According to PBEsol ΔSCF on r²SCAN+rVV10 geometries, a surface Ta atom (bonded to H and 5 N; 0.7 Å below the adsorbate-free surface's top heavy atom; one of 2 alike) beside intact adsorbed SiH2(NEt2)2 on clean (100) facet of the cubic polymorph of TaN (distorted structure) (θ = 0.65 nm⁻²) (remark: its lab check passed, but had no case like this; the thin slab distorts; the surface is metastable, as it has a lower form; the slab is probably too thin, so it may be 0.4 eV off) has a Ta 4f7/2 binding energy shift relative to the substrate peak of -0.33 eV.